Computed values

When Pt [Fm-3m] is calculated with DFT (PBE), the μ$_{spin}$(Pt) is 0.00 μB.